compound & space group & system & method & remark & result \\
\hline
hexagonal InZn$_3$ & #194 & - & DFT (r2SCAN) & - & density of states within about 0.2 eV of the Fermi energy 0.323 states/eV per atom \\
cubic HO$_4$Rb$_3$Se & #215 & - & DFT (PBEsol) & - & orientationally averaged effective hole mass (harmonic average) 0.931 m0; isotropic shear modulus μ (Hill approximation) 12.56 GPa; Hill Young's modulus E$_H$ 31.92 GPa; elastic modulus C$_{11}$ 37.50 GPa; elastic modulus C$_{12}$ 16.06 GPa \\
orthorhombic La$_2$NiPtZn$_4$ & #38 & on the lattice of La2PtAuZn4 & MS0 & - & calculated electronic band gap 0.00 eV \\
V2MoSi2 & P4/mbm & - & rMS-RPBEl & - & formation energy from the elements -0.43 eV per atom \\
monoclinic AlGaTe$_3$ & #9 & +1% biaxial strain in the (100) plane & hybrid DFT (HSE06) & - & calculated electronic band gap 1.22 eV \\
orthorhombic Cu$_3$Ga$_2$Y & #65 & - & DFT (r2SCAN) & - & density 7.504 g/cc; nearest-neighbor distance averaged over all atoms 2.581 Å; unit-cell edge length a 5.193 Å; b 8.727 Å; cell length c 4.091 Å; average distance from the Ga site to its 8 nearest neighbors 2.555 Å \\
monoclinic F$_6$K$_2$PbSn & #6 & - & r²SCAN+D3(BJ) & doubtful: it includes the strain energy of another functional's geometry & KSnF$_3$–KPbF$_3$ mixing energy (P21/m endmembers as reference) -0.185 meV atom⁻¹ \\
CdZn3Se2STe & Cm & - & hybrid DFT (HSE06) & - & formation energy from the elements -0.77 eV per atom \\